First-principles data

crystal, symmetry, case, functional, remark, result
ordered Sn0.25Si0.25Ge0.5, #6, "neutral interstitial Li, 24-atom simulation cell, with respect to the elemental phases", r2SCAN, doubtful: it includes the strain energy of another functional's geometry, formation energy 0.11 eV
ordered Ge0.25Si0.75, #156, "neutral Si-site vacancy (site 6 of 12), 48 atoms/cell", r2SCAN, -, theoretical gap between filled and empty levels 0.000 eV
chromium(III) fluoride, #167, "substitutional Co on the Cr site, 1 of 8 replaced", r2SCAN, -, substitution energy 3.94 eV
ordered Hf0.5Zr0.25Ti0.25O2, #25, -, PBE, -, theoretical widest gap near the Fermi level 2.132 eV; theoretical gap between filled and empty levels 2.132 eV
fcc Ir, Fm-3m, "Ru substituting for Ir, 1 in 27", PBE, -, substitution energy -0.28 eV
RhPt(110), #123, film thickness 5.8 Å, PET-OMAD-S (machine-learned potential), -, surface energy 2.34 J/m²
ordered In0.5Ga0.5Te, #187, "neutral In-site vacancy, 32-atom simulation cell, with respect to the elemental phases", rev-vdW-DF2, doubtful: it includes the strain energy of another functional's geometry, formation energy 1.50 eV
ordered InSe0.5S0.5, #156, "freestanding sheet, 1 ML", MACE-MPA-0+D3(BJ) (machine-learned potential), -, formation energy -0.49 eV per atom
ordered Cd0.5Zn0.5Te, #1, "substitutional Sb on the Zn site (site 2 of 2), 1 of 8 replaced", PBEsol, doubtful, theoretical widest gap near the Fermi level 0.633 eV
LiBiO3, R-3, "neutral Li interstitial, 40-atom cell, from the pure elements", r2SCAN, -, formation energy -2.51 eV
wolframite-type magnesium tungstate(010), -, film thickness 11.5 Å, HSE06, -, ionization potential 8.13 eV
Sc2B2S5O, #5, -, r2SCAN, -, energy of mixing from ScBO3 and ScBS3 in the R-3c structure 58.55 meV/atom